Computed values

| compound | case | functional | remark | result |
|---|---|---|---|---|
| a free-standing (111) film of 3 cation layers cut from cubic P-43m HfO2 | bare, held to its symmetry | r2SCAN+rVV10 | not checked against measurements; keeps its phase only while its symmetry is held | average Bader charge per cation in cation layer 1 from the higher-E_vac surface 2.67 e; average Bader charge per cation in cation layer 2 from the higher-E_vac surface 2.69 e; average Bader charge per cation in cation layer 3 from the higher-E_vac surface 2.68 e |
| unsupported (-111) nanosheet comprising 5 cationic layers of m-Hf0.5Zr0.5O2 (P21/c) | 4 HF adsorbed on each side of the slab per 44 Å² cell, alternating Hf and Zr cation planes | r2SCAN+rVV10 | not checked against measurements; sensitive to the arrangement of H | average Bader charge per cation in cation layer 1 from the higher-E_vac surface 2.71 e; average Bader charge per cation in cation layer 2 from the higher-E_vac surface 2.66 e; average Bader charge per cation in cation layer 3 from the higher-E_vac surface 2.66 e; average Bader charge per cation in cation layer 4 from the higher-E_vac surface 2.66 e; average Bader charge per cation in cation layer 5 from the higher-E_vac surface 2.71 e |
| unsupported (110) nanosheet comprising 8 cationic layers of m-ZrO2 (P21/c) | with 5 adsorbed H2O per face in a 39 Å² surface unit cell | r2SCAN+rVV10 | not checked against measurements | layer-averaged cation Bader charge (cation layer 1 from the surface, mean of top and bottom) 2.69 e; layer-averaged cation Bader charge (cation layer 2 from the surface, mean of top and bottom) 2.68 e; layer-averaged cation Bader charge (cation layer 3 from the surface, mean of top and bottom) 2.68 e; layer-averaged cation Bader charge (cation layer 4 from the surface, mean of top and bottom) 2.68 e |